Calculated properties

CuGa2AsSeS (C2221) by PBEsol => computed band gap 0.00 eV
CuCo2Nb (Fm-3m) by mBEEF => volume 12.0 Å³/atom
CuPdAsO (P4/nmm) by HSE06 => energy of formation -0.20 eV/atom
TeS2 (R-3m), uniaxial strain ε = +2.4% along [11-20] by PET-OMat-S+D3(BJ) (machine-learned potential) => volume 24.5 Å³/atom
Cu2Ba2STeSe (Cm) by PBEsol => shear modulus (Hill average) 23.99 GPa, Young's modulus (Hill average) 61.98 GPa, highest zone-centre vibration of the computed cell 272.3 cm⁻¹, energy of mixing from Ba2Cu2SSe2 and Ba2Cu2STe2 in the C2/m structure 7.158 meV/atom, Poisson's ratio (Hill average) 0.292, longitudinal speed of sound in a polycrystal 3.659 km/s
Zn3HgMg2Te6 (P3m1), cell parameters taken from Cd2HgZn3Te6 by r²SCAN => mean distance to the nearest neighbour 2.710 Å, mean distance from the Mg site to its 4 nearest neighbours 2.785 Å
Pt2Te2Cl3F (P1) by HISS => computed band gap 1.72 eV
PdMgF6 (R-3) by PBEsol => lowest optical phonon at the zone centre (negative if imaginary) 131.6 cm⁻¹, mean lattice thermal conductivity at 300 K 8.706 W/(m K), lattice thermal conductivity across the c axis at 300 K 7.588 W/(m K), lattice thermal conductivity along the c axis at 300 K 10.94 W/(m K), mean lattice thermal conductivity at 300 K with a single isotope of each element 8.764 W/(m K)
BSe (R-3m), external pressure of 1 GPa by rev-vdW-DF2 => computed band gap 1.62 eV
GaZn2PN4 (I-4) by PBEsol+U => hole mass (harmonic mean over directions) 1.074 m_e
Ca2ClFAt2 (P-4m2) by r2SCAN+D3(BJ) (remark: doubtful: the cell and its end members may not have kept one structure) => energy of mixing from CaFAt and CaClAt in the P4/nmm structure 98.76 meV/atom
CdMgO2 (R3m) by MACE-MPA-0 (machine-learned potential) => volume 14.5 Å³/atom
NbAg3S2TeSe (Cm) by HSE06 (remark: doubtful: it includes the strain energy of another functional's geometry) => energy of mixing from Ag3NbS2Se2 and Ag3NbS2Te2 in the Cmm2 structure -2.141 meV/atom
h-MgO (P63/mmc), at 2 GPa by r2SCAN+D4 => computed smallest direct gap 4.228 eV; vs lab value: MgO (rock salt, Fm-3m) at ambient pressure: band gap 7.7 eV
KSeO2F (P21/m) by optB86b-vdW => computed band gap 3.77 eV
IrFe3Rb2As4 (C222) by PBEsol (remark: doubtful) => net moment 0.00 μB/atom
NiPtRu2 (Cmmm), +2.4% biaxial strain parallel to (100) by r²SCAN => electron-phonon coupling constant λ 0.753, electrons' mean free path at 300 K 2.839 nm
ZnCoHf2Ge2 (P3m1) by HSE06 => computed band gap 0.00 eV
VPt (P4/mmm), +1% uniaxial strain along [001] by r²SCAN => lowest optical phonon at the zone centre (negative if imaginary) 167.6 cm⁻¹
Cd5S3Te2 (C2) by PBEsol => bulk modulus 52 GPa
Pb2Cu2ScCa (P-3m1) by HSE06 => bulk modulus 56 GPa
Mg3Cd2SSe4 (R3m) by PBEsol => volume 26.2 Å³/atom
Zr4C3N (Cmmm) by r2SCAN+SOC => energy of formation -1.33 eV/atom
Ti3HfC3N (Amm2) by r²SCAN => electron-phonon coupling constant λ 0.383, electrons' mean free path at 300 K 9.338 nm